## beta-gallium(III) oxide, Cd_{Ga}, charge +1, spin 1, on the Ga site with 6 O at a mean 2.00 Å, about Cs symmetry
DD-PBE0 on HSE06 geometries results
integrated spin density summed over all Cd sites: 0.18 electrons
integrated spin density summed over all Ga sites: -0.03 electrons
integrated spin density summed over all O sites: 1.85 electrons